Simulation summary

Q: What does HSE06-D3(BJ)//r2SCAN+rVV10 give for the etch step *Hf + *OH + HF(g) + HF(g) → *Hf-F + HF(g) + H2O(g) (HF turning OH into H2O, with a second HF as the proton's relay) on amorphous HfO2 surface bearing 6.7 OH per square nanometre (A = 1.19 nm² per surface cell) (remark: not checked against measurements; a better way to the gas may need less; one patch of a glass that a learned potential made)?
A: The energy to desorb both gaseous products is 1.87 eV.

Q: What does RPBE//r2SCAN+rVV10 give for the etch step (*O)SiF3 + HF(g) + NH3(g) → *OH + NH3(g) + SiF4(g) (HF breaking the last Si-O back bond, with NH3 as the proton's relay; once the site has reacted with 2 HF) on α-cristobalite SiO2 (101) slab, NH2 coverage 4.9 nm⁻² (1.63 nm² slab model) (remark: not checked against measurements; a better way to the gas may need less; the surface is metastable, as it has a lower form)?
A: The ΔE_des for removal of both gas-phase products is 0.16 eV.